* RbYTe2 in P63/mmc, no. 194: r2SCAN+rVV10 minimum Y–Te interatomic distance 3.10 Å, minimum Rb–Te interatomic distance 3.61 Å
* Rb2AgNbS4 in Fddd, no. 70, mobile holes (h⁺): r2SCAN + SOC 900 K Seebeck coefficient when doped to 1e+18 carriers per cubic centimeter 782 μV K⁻¹, 900 K Seebeck coefficient when doped to 1e+19 carriers per cubic centimeter 584 μV K⁻¹, 900 K Seebeck coefficient when doped to 1e+20 carriers per cubic centimeter 386 μV K⁻¹, 900 K Seebeck coefficient when doped to 1e+21 carriers per cubic centimeter 193 μV K⁻¹